Li2CaPbCl6 [R3], -3% uniaxial strain along [0001] / HSE06 hybrid DFT / unit-cell parameter a 6.855 Å / lattice parameter c 17.78 Å / ρ_calc 3.263 g/cm3 / mean nearest-neighbour (NN) spacing 2.571 Å / shortest Cl nearest-neighbour distance 2.475 Å / maximum distance from Cl to its first-shell neighbors 2.898 Å
Fe9Hf2Sc [R-3m] / DFT (PBEsol) / unit-cell parameter a 4.792 Å / lattice parameter c 23.35 Å / ρ_calc 9.704 g/cm3 / mean nearest-neighbour (NN) spacing 2.469 Å / shortest Hf nearest-neighbour distance 2.747 Å / maximum distance from Hf to its first-shell neighbors 3.298 Å